Computed values

- three-N-backbonded Ga dangling bond plus OH near the interface between Si3N4 and the polar faces of GaN, 0.6 Å into the GaN from interface 1, the Ga face, (0001), of GaN against Si3N4: DFT-r2SCAN (remark: one site in one model; the site was built around H, so may be tight; a lower structure may be missing; the passivant also bonds to other atoms; its depth differs with its charge; not checked against measurements) OH binding energy (positive = bound) vs. the free radical, charge state 0 before and after 5.49 eV, E_b (positive = bound) vs. free OH radical, E_F = E_VBM of GaN 3.52 eV, energy released on binding a free OH radical, Fermi level at the middle of the GaN band gap 4.70 eV
- N dangling bond (backed by two Si) with added OH near the interface of Si4O5N2 on Si(001), 4.5 Å into the amorphous Si4O5N2 from interface 2: DFT-r2SCAN (remark: one site in one model; the site was built around H, so may be tight; a lower structure may be missing; not checked against measurements) energy released on binding a free OH radical, E_F at the VBM of Si 2.17 eV, binding energy (positive if bound) relative to a free OH radical, Fermi level at mid-gap of Si 1.79 eV, binding energy (positive if bound) relative to a free OH radical, Fermi level at the CBM of Si 1.42 eV